compound; case; method; remark; segregation energy from an interstitial site in bulk RuAl (negative if bound) (most stable site) [eV]
oxygen interstitial at the Σ5 (310)[001] symmetric tilt GB in RuAl (CsCl structure type); one solute atom per 0.84 nm²; r²SCAN; not checked against measurements; -1.70
interstitial H at the coincidence interface of RuAl(110) with Ti-terminated TiN(111); one solute atom per 1.64 nm², matched at 13:21 surface cells, rotated by 11.3°, TiN strained by 1.7% and -1.2%; RPBE; "not checked against measurements; an idealized interface, with no sites tried inside the TiN"; -0.60